DFT results

At the HSE06 level, Sr₂Cu₃Ge (R3̄m, rhombohedral) shows a bulk modulus of 49 GPa. According to PBEsol, Sb₂Ga₂S₅Se (C2, monoclinic) has a bulk modulus of 33 GPa. At the PBEsol level, Cs2TeICl5 (I4mm) shows a bulk modulus of 11 GPa. According to PET-OMat-S (machine-learned potential), LuTaSe4 (C2/c) has a bulk modulus of 59 GPa. At the SevenNet-l3i5 (machine-learned potential) level, ordered Ta₀.₂₅Nb₁.₇₅Mo (I4/mmm, tetragonal) shows a bulk modulus of 198 GPa. At the PET-OMat-S (machine-learned potential) level, ordered V₃Sn₀.₅Ge₀.₅ (Pm3̄, cubic) shows a bulk modulus of 152 GPa. According to PBEsol, FrAgCu₂TeSe (C2/m, monoclinic) ((2,2) superlattice) has a bulk modulus of 17 GPa. At the PBEsol level, Ta₂TiW₅ (Pmm2, orthorhombic) shows a bulk modulus of 259 GPa. According to r²SCAN, MgGa₂Ge (P4/mmm, tetragonal) (remark: doubtful: it relaxed to a cell whose proportions differ from the given one's by over 8%) has a bulk modulus of 60 GPa. At the PET-OMat-S (machine-learned potential) level, TiV₅Sn₂ (P4̄m2, tetragonal) shows a bulk modulus of 131 GPa. According to PBEsol, V₂Ru₃Zn (P4/mmm, tetragonal) has a bulk modulus of 246 GPa. At the PBEsol level, CsCdTlCl₆ (P312, trigonal) shows a bulk modulus of 15 GPa. At the LDA level, Sc2N (P63mc) shows a bulk modulus of 111 GPa. At the MACE-MPA-0 (machine-learned potential) level, NbAgAu (P6₃/mmc, hexagonal) shows a bulk modulus of 157 GPa. At the SevenNet-0 (machine-learned potential) level, Ag₂In₂TeSe₃ (C2, monoclinic) shows a bulk modulus of 39 GPa. According to PET-OMAD-S (machine-learned potential), YTlTeS (C2/m) has a bulk modulus of 39 GPa. At the HSE06 level, TaSiP (P4/nmm, tetragonal) shows a bulk modulus of 193 GPa. According to PET-MAD-S 1.6 (machine-learned potential), Ca₂ZnAl₆ (C2/m, monoclinic) has a bulk modulus of 58 GPa. According to LDA, Ga₂B₂As₃Sb (R3m, rhombohedral) has a bulk modulus of 91 GPa. At the PBEsol level, Ca4PtPd (C2/m) shows a bulk modulus of 23 GPa. According to PBEsol, Cs₂HfCl₄Br₂ (I4/mmm, tetragonal) has a bulk modulus of 11 GPa. According to rVV10, Y₄SeS₃Cl₄ (Fmm2, orthorhombic) has a bulk modulus of 32 GPa. According to PBEsol, RuIrGeSi (P4mm) has a bulk modulus of 242 GPa. At the PBEsol level, Ca2TlIO6 (R3) shows a bulk modulus of 80 GPa.